DFT results

* Ca2 N8 Si5 (Cc): the study of doping limits (r2SCAN, against HSE06's band edges) EC − EF at the n-type doping limit 0.66 eV, p-type doping limit relative to the valence band maximum 0.91 eV
* In3GaP4 (P-43m): the study of doping limits (r2SCAN+rVV10, against HSE06's band edges) EC − EF at the n-type doping limit -0.525 eV, p-type doping limit relative to the valence band maximum -0.41 eV
* Cd3 Se2 Te1 (Fdd2): the study of doping limits (r2SCAN+rVV10, against HSE06's band edges) EC − EF at the n-type doping limit -0.68 eV, p-type doping limit relative to the valence band maximum -0.08 eV
* spinel CdAl₂O₄: the study of doping limits (r2SCAN, against HSE06's band edges) EC − EF at the n-type doping limit 0.94 eV, p-type doping limit relative to the valence band maximum 2.49 eV